Calculated properties

- the reaction NH3* + O* → NH2* + OH* on Si-terminated MnP-type RhSi(011) (axes b < a < c): harmonic transition-state theory on RPBE//rev-vdW-DF2 log10 k_b (s⁻¹ per site, unit coverages) at 300 °C 1.5
- the gas-phase oxidative addition Rh(C2H4)Cp + H2 → RhH2(C2H4)Cp: PBE0-D3(BJ)//ωB97X-D3(BJ) (remark: the same calculation in ωB97M-V missed its lab check on transition metals' reaction enthalpies) ΔH_rxn at 298 K -115.9 kJ/mol